Compound & Method & Remark & Result \\
\hline
the Σ49 (9-14)[11-2] symmetric tilt grain boundary in bcc Ta & r²SCAN & not checked against measurements; may depend on the cell's size & W_sep referenced to bulk-cut surfaces after relaxation 4.24 J m-2 \\
the Σ3 (77-5)/(-1 -1 11)[1-10] asymmetric tilt grain boundary in fcc Al & r²SCAN & not checked against measurements & W_sep referenced to bulk-cut surfaces after relaxation 1.60 J m-2; single-crystal cleavage work parallel to the boundary planes 2.10 J m-2 \\
(41-54) twin in WC-type MoP & r²SCAN & not checked against measurements & W_sep referenced to bulk-cut surfaces after relaxation 2.65 J m-2; single-crystal cleavage work parallel to the boundary planes 4.48 J m-2 \\